r2SCAN+U gives monoclinic Cs2UCl5F in Cm a magnetisation of 0.077 T. DFT-r2SCAN gives FeCo2 in I4/mmm a magnetisation of 2.26 T and a spin polarisation at Fermi level of -58 %.